Q: What does r²SCAN give for Rh3Cu (C2/m)?
A: The stiffness coefficient c11 is 444 GPa, the stiffness coefficient c12 is 132 GPa, the stiffness coefficient c13 is 161 GPa, the stiffness coefficient c22 is 442 GPa, the stiffness coefficient c23 is 177 GPa and the stiffness coefficient c33 is 403 GPa.

Task: estimate the r²SCAN result for Mo2 Si1 (#140).
Answer: stiffness coefficient c11 414 GPa, stiffness coefficient c12 213 GPa, stiffness coefficient c13 172 GPa, stiffness coefficient c33 399 GPa, stiffness coefficient c44 149 GPa and stiffness coefficient c66 132 GPa

Q: What does r²SCAN+rVV10 give for Cu1 F12 V2 (#2)?
A: The stiffness coefficient c44 is 15.8 GPa, the stiffness coefficient c55 is 18.2 GPa, the stiffness coefficient c66 is 15.4 GPa, the stiffness coefficient c14 is -1.1 GPa, the stiffness coefficient c15 is -1.0 GPa and the stiffness coefficient c16 is 1.8 GPa.

Task: estimate the r²SCAN result for As2 Ba5 O12 S2 (#6).
Answer: stiffness coefficient c46 0.4 GPa